IrGe₄ (P3₁21, No. 152), Ta_Ge (site 2 of 3), 1/24 substitution
functional: r²SCAN
DOS within ~0.4 eV of E_F: 0.210 states/eV per atom

ZrTaCo₄ (F4̄3m, No. 216)
functional: LDA
remark: doubtful: the average over energy may be far from the value at the Fermi level itself, and can even change the other way
DOS within ~0.4 eV of E_F: 1.333 states/eV per atom

YZr₃N₄ (Pm3̄m, No. 221), Hf_Zr, 1/12 substitution
functional: BEEF-vdW
DOS within ~0.4 eV of E_F: 0.303 states/eV per atom

YCo₂P₂ (P4/nmm, No. 129), Zn_Co (4-fold site), 1/16 substitution
functional: HSE
remark: doubtful: the cells may be in different spin or electronic states, so their differences needn't come from the stated change
DOS within ~0.4 eV of E_F: 0.211 states/eV per atom
spin polarisation of the electronic states near the Fermi level: 2.42 %
net μ_spin per cell: 10.17 Bohr magnetons
maximum site-projected spin moment: 1.629 Bohr magnetons